[DFT-r2SCAN] Mg2AgIn8 (P4/mmm): hyperbolic bandwidth = 0.00 eV, ⟨ε_2^inter⟩ (800–2500 nm) = 74
[DFT-r2SCAN] Pd6GaAl5 (Immm): hyperbolic bandwidth = 0.00 eV, ⟨ε_2^inter⟩ (800–2500 nm) = 1.8
[DFT-r2SCAN] YCoNiSi2 (I-4m2): hyperbolic bandwidth = 0.00 eV, ⟨ε_2^inter⟩ (800–2500 nm) = 23
[DFT-r2SCAN] BaAu3Ga4 (P4/mmm): hyperbolic bandwidth = 0.00 eV, ⟨ε_2^inter⟩ (800–2500 nm) = 37
[DFT-r2SCAN] CaPt2Zn2 (I4/mmm): hyperbolic bandwidth = 0.00 eV, ⟨ε_2^inter⟩ (800–2500 nm) = 35
[DFT-r2SCAN] CaAg7Zn5 (Imm2): hyperbolic bandwidth = 0.00 eV, ⟨ε_2^inter⟩ (800–2500 nm) = 49
[DFT-r2SCAN] Pd6BiSb2 (P-62m): hyperbolic bandwidth = 0.00 eV, ⟨ε_2^inter⟩ (800–2500 nm) = 27
[DFT-r2SCAN] CaZrFe4Si4 (P4/mmm): hyperbolic bandwidth = 0.00 eV, ⟨ε_2^inter⟩ (800–2500 nm) = 35
[DFT-r2SCAN] Sc6Ge2PSe3 (C2/m): hyperbolic bandwidth = 0.00 eV, ⟨ε_2^inter⟩ (800–2500 nm) = 8.3
[DFT-r2SCAN] Ba3Pt2Sn7 (Cmmm): hyperbolic bandwidth = 0.00 eV, ⟨ε_2^inter⟩ (800–2500 nm) = 33
[DFT-r2SCAN] Ba2Ag4Au3In (P-4m2): hyperbolic bandwidth = 0.00 eV, ⟨ε_2^inter⟩ (800–2500 nm) = 41
[DFT-r2SCAN] Y3Mg3PtCuAu (P-6): hyperbolic bandwidth = 0.00 eV, ⟨ε_2^inter⟩ (800–2500 nm) = 38
[DFT-r2SCAN] Sr2Mg4Ga3Al (P-4m2): hyperbolic bandwidth = 0.00 eV, ⟨ε_2^inter⟩ (800–2500 nm) = 28
[r2SCAN+U+rVV10] Rb2NiBr4Cl2 (I4/mmm): hyperbolic bandwidth = 0.45 eV, ⟨ε_2^inter⟩ (800–2500 nm) = 5.3
[DFT-r2SCAN] CaPd6In5 (Cmmm): hyperbolic bandwidth = 0.00 eV, ⟨ε_2^inter⟩ (800–2500 nm) = 27
[DFT-r2SCAN] Sc6MgSn (P4/mmm): hyperbolic bandwidth = 0.00 eV, ⟨ε_2^inter⟩ (800–2500 nm) = 36